First-principles data

We ran r²SCAN on tetragonal Li2SrNb2O7 (lithium strontium niobium oxide) in I4/mmm and found that its CBM effective mass is 0.44 m_0.